{"formula": "Sn3SbTe2", "sg": "I4mm", "xc": "r2SCAN+rVV10", "mean Bader charge (Sn) [e]": 0.57, "mean Bader charge (Sb) [e]": -0.41, "mean Bader charge (Te) [e]": -0.64}